DFT results

[B3LYP-D4/C-PCM] the aqueous cleavage of the Si-Ge bond of SiH-Ge at a corner of a ten-atom cage cut from silicon and capped with H, as on a (111) face, with Si elsewhere (a cluster model of SiGe) by F⁻, 3 further explicit waters, etchant at 1 mol/L, associative path (remark: this method missed its lab check; ωB97M-V's barriers for Ge and SiGe are far above those from measured etch rates): free energy difference at 25 °C between the two points that fix the ωB97M-V barrier (upper minus lower) = 115.8 kJ/mol
[B3LYP-D4/C-PCM] Si-N bond breaking by H2O (H3PO4-assisted, aqueous, Si3N4 cluster model Si(NH2)2F-N(SiH3)2), plus 3 explicit H2O, etchant conc. 1 M, proceeding associatively (remark: this method missed its lab check; probably overstates the barrier, as another protonated group would leave first; counts from a minimum that may not be reached; ωB97M-V's Si-N barriers are far below those from measured etch rates): free energy difference at 25 °C between the two points that fix the ωB97M-V barrier (upper minus lower) = 41.8 kJ/mol
[B3LYP-D4/C-PCM] the aqueous cleavage of the Si-O bond of Si(CH3)2(OH)-OSiH3 (a cluster model of a low-k organosilicate) by HO2⁻ (keeping its O-O bond), 3 further explicit waters, etchant at 1 mol/L, associative path (remark: this method missed its lab check): free energy difference at 25 °C between the two points that fix the ωB97M-V barrier (upper minus lower) = 72.2 kJ/mol
[B3LYP-D4/C-PCM] the aqueous cleavage of the Si-Si bond of SiF-Si at a corner of a ten-atom cage cut from silicon and capped with H, as on a (111) face (a cluster model of silicon) by F⁻ with NH4⁺, 3 further explicit waters, etchant at 1 mol/L, its parts already together, associative path (remark: this method missed its lab check; B3LYP-D4 and ωB97M-V disagree, so the saddle may be misplaced): free energy difference at 25 °C between the two points that fix the ωB97M-V barrier (upper minus lower) = 111.2 kJ/mol
[B3LYP-D4/C-PCM] the aqueous cleavage of the Zn-O bond of Zn(OH)(H2O)2-OIn(OH)2(H2O) (a cluster model of an oxide of In, Ga, Zn or Sn, such as IGZO or ITO) by HF with H3O⁺, 3 further explicit waters, etchant at 1 mol/L, its parts already together, a path on which the metal first binds the new group (remark: this method missed its lab check; the metal has fewer neighbors than in many solids, so may react far more easily than its film; the metal may hold too few waters; ωB97M-V's barriers on metals are below measured ones; forms with a further bridge, which can be much lower, were left out): free energy difference at 25 °C between the two points that fix the ωB97M-V barrier (upper minus lower) = 30.6 kJ/mol
[B3LYP-D4/C-PCM] Zn-Te bond breaking by HCl(aq) in ZnTe modeled as a Zn(OH)(H2O)2-TeH cluster, 1 M pre-complexed etchant, +3 explicit H2O, new metal-ligand bond forms first (remark: this method missed its lab check; the metal has fewer neighbors than in many solids, so may react far more easily than its film; the metal may hold too few waters; ωB97M-V's barriers on metals are below measured ones): free energy difference at 25 °C between the two points that fix the ωB97M-V barrier (upper minus lower) = 55.1 kJ/mol
[B3LYP-D4/C-PCM] reaction of F⁻ with SiH3-SiH3 in water breaking the Si-Si bond (cluster model of Si), A-type (associative) path, +1 explicit H2O, 1 M etchant (remark: this method missed its lab check; rough, as its top isn't a saddle; with so few waters the barrier may be far off): free energy difference at 25 °C between the two points that fix the ωB97M-V barrier (upper minus lower) = 73.7 kJ/mol
[B3LYP-D4/C-PCM] In–N bond breaking in In(NH2)2(NH3)-NHIn(NH2)2(NH3) (InN model cluster) by H2O2(aq) with its O–O bond retained, 3 additional explicit water molecules, 1 M etchant, pathway in which the metal first binds the incoming group (remark: this method missed its lab check; the metal has fewer neighbors than in many solids, so may react far more easily than its film; the metal may hold too few waters; ωB97M-V's barriers on metals are below measured ones; forms with a further bridge, which can be much lower, were left out): free energy difference at 25 °C between the two points that fix the ωB97M-V barrier (upper minus lower) = 46.8 kJ/mol
[B3LYP-D4/C-PCM] breaking of the Si-O bond in a cluster model of SiO2, Si(OH)2F-OSi(OH)3, on reaction with HF2⁻ in the aqueous phase, A-type (associative) path, +1 explicit H2O, 1 M etchant (remark: this method missed its lab check; with so few waters the barrier may be far off): free energy difference at 25 °C between the two points that fix the ωB97M-V barrier (upper minus lower) = 58.1 kJ/mol
[B3LYP-D4/C-PCM] breaking of the Ti-O bond in a cluster model of TiO2, Ti(OH)3-OTi(OH)3, on reaction with HF2⁻ in the aqueous phase, 2 additional explicit water molecules, 1 M etchant, pathway in which the metal first binds the incoming group (remark: this method missed its lab check; the metal has fewer neighbors than in many solids, so may react far more easily than its film; the metal may hold too few waters; ωB97M-V's barriers on metals are below measured ones; forms with a further bridge, which can be much lower, were left out): free energy difference at 25 °C between the two points that fix the ωB97M-V barrier (upper minus lower) = 53.4 kJ/mol
[B3LYP-D4/C-PCM] In-N bond breaking by HCl(aq) in InN modeled as an In(NH2)2(NH3)-NHIn(NH2)2(NH3) cluster, 1 M pre-complexed etchant, +3 explicit H2O, new metal-ligand bond forms first (remark: this method missed its lab check; the metal has fewer neighbors than in many solids, so may react far more easily than its film; the metal may hold too few waters; ωB97M-V's barriers on metals are below measured ones; forms with a further bridge, which can be much lower, were left out): free energy difference at 25 °C between the two points that fix the ωB97M-V barrier (upper minus lower) = 69.6 kJ/mol
[B3LYP-D4/C-PCM] the aqueous cleavage of the Si-Si bond of SiH2F-SiH3 (a cluster model of silicon) by acid hydrolysis with H3O⁺, 3 further explicit waters, etchant at 1 mol/L, associative path (remark: this method missed its lab check; probably too high, as the hydronium must stay beside the bond): free energy difference at 25 °C between the two points that fix the ωB97M-V barrier (upper minus lower) = 167.9 kJ/mol
[B3LYP-D4/C-PCM] Si–Si bond rupture in aqueous medium with HF as the etching species (silicon represented by the cluster SiF3–SiH(SiH3)2), plus 3 explicit H2O, etchant conc. 1 M, proceeding associatively (remark: this method missed its lab check; B3LYP-D4 and ωB97M-V disagree, so the saddle may be misplaced; a lower path may exist): free energy difference at 25 °C between the two points that fix the ωB97M-V barrier (upper minus lower) = 117.6 kJ/mol
[B3LYP-D4/C-PCM] OH⁻-induced splitting of the Ge–N bond in the oxidized germanium nitride surface model GeF3-NHGe(OH)3 under aqueous conditions, plus 3 explicit H2O, etchant conc. 1 M, proceeding associatively (remark: this method missed its lab check): free energy difference at 25 °C between the two points that fix the ωB97M-V barrier (upper minus lower) = 41.6 kJ/mol
[B3LYP-D4/C-PCM] Si-O scission of Si(C(CH3)3)(OH)2-OSiH3 by HF, aqueous phase, low-k or silane-monolayer cluster model, plus 3 explicit H2O, etchant conc. 1 M, proceeding associatively (remark: this method missed its lab check): free energy difference at 25 °C between the two points that fix the ωB97M-V barrier (upper minus lower) = 87.4 kJ/mol
[B3LYP-D4/C-PCM] aqueous cleavage of the Si-Si bond of SiH(OH)-Si on an edge of a ten-atom silicon cage capped with H, as on a (100) face (a cluster model of silicon), by HF2⁻ with NH4⁺, 1 M pre-complexed etchant, +3 explicit H2O, associative route (remark: this method missed its lab check): free energy difference at 25 °C between the two points that fix the ωB97M-V barrier (upper minus lower) = 85.2 kJ/mol
[B3LYP-D4/C-PCM] aq. H2O2 oxidation of SiH2(GeH3)-GeH3 (Si-Ge bond, SiGe cluster model), stepwise oxidative pathway, 1 M etchant, 2 added explicit waters (remark: this method missed its lab check; ωB97M-V's barriers for Ge and SiGe are far above those from measured etch rates): free energy difference at 25 °C between the two points that fix the ωB97M-V barrier (upper minus lower) = 123.6 kJ/mol
[B3LYP-D4/C-PCM] breaking of the Si-N bond in a cluster model of SiBN, SiF3-NHBH2, on reaction with HF2⁻ in the aqueous phase, plus 3 explicit H2O, etchant conc. 1 M, proceeding associatively (remark: this method missed its lab check; ωB97M-V's Si-N barriers are far below those from measured etch rates): free energy difference at 25 °C between the two points that fix the ωB97M-V barrier (upper minus lower) = 57.4 kJ/mol
[B3LYP-D4/C-PCM] aqueous acid attack by H3O⁺ on cluster-modeled AlN (Al(NH2)2(NH3)-NHAl(NH2)2(NH3)) with hydrolytic Al-N bond rupture, 3 more waters included explicitly, 1 mol dm⁻³ etchant, proceeds by hydrolysis (remark: this method missed its lab check; the metal has fewer neighbors than in many solids, so may react far more easily than its film; the metal may hold too few waters; ωB97M-V's barriers on metals are below measured ones; forms with a further bridge, which can be much lower, were left out): free energy difference at 25 °C between the two points that fix the ωB97M-V barrier (upper minus lower) = 51.9 kJ/mol
[B3LYP-D4/C-PCM] the aqueous cleavage of the In-P bond of In(OH)2(H2O)-PH2 (a cluster model of InP) by water, 6 further explicit waters, in pure water, hydrolysis (remark: this method missed its lab check; the metal has fewer neighbors than in many solids, so may react far more easily than its film; the metal may hold too few waters; ωB97M-V's barriers on metals are below measured ones): free energy difference at 25 °C between the two points that fix the ωB97M-V barrier (upper minus lower) = 78.6 kJ/mol
[B3LYP-D4/C-PCM] aqueous cleavage of the Si-Si bond of SiH(OSiH3)(SiH3)-SiH3 (a cluster model of silicon's native oxide) by OH⁻ with N(CH3)4⁺, 1 M pre-complexed etchant, +3 explicit H2O, associative route (remark: this method missed its lab check; rough, as its top isn't a saddle): free energy difference at 25 °C between the two points that fix the ωB97M-V barrier (upper minus lower) = 26.3 kJ/mol
[B3LYP-D4/C-PCM] breaking of the Ta-O bond in a cluster model of Ta2O5, TaO(OH)2-OTaO(OH)2, on reaction with OH⁻ in the aqueous phase, with 1 more explicit water and 1 M etchant, by hydrolysis (remark: this method missed its lab check; the metal has fewer neighbors than in many solids, so may react far more easily than its film; the metal may hold too few waters; with so few waters the barrier may be far off; ωB97M-V's barriers on metals are below measured ones; forms with a further bridge, which can be much lower, were left out): free energy difference at 25 °C between the two points that fix the ωB97M-V barrier (upper minus lower) = 36.2 kJ/mol
[B3LYP-D4/C-PCM] Si-H bond oxidation by H2O2 together with HF in water, with the SiH(SiH3)2-H cluster representing silicon, microsolvated by 3 additional waters, 1 M etchant with its components preassociated, oxidation in a single step (remark: this method missed its lab check): free energy difference at 25 °C between the two points that fix the ωB97M-V barrier (upper minus lower) = 136.5 kJ/mol
[B3LYP-D4/C-PCM] OH⁻-induced splitting of the Mo–N bond in the oxidized molybdenum nitride surface model MoO2(OH)-NHMoO2OH under aqueous conditions, 3 more waters included explicitly, 1 mol dm⁻³ etchant, proceeds by hydrolysis (remark: this method missed its lab check; the metal has fewer neighbors than in many solids, so may react far more easily than its film; the metal may hold too few waters; ωB97M-V's barriers on metals are below measured ones; forms with a further bridge, which can be much lower, were left out): free energy difference at 25 °C between the two points that fix the ωB97M-V barrier (upper minus lower) = 3.2 kJ/mol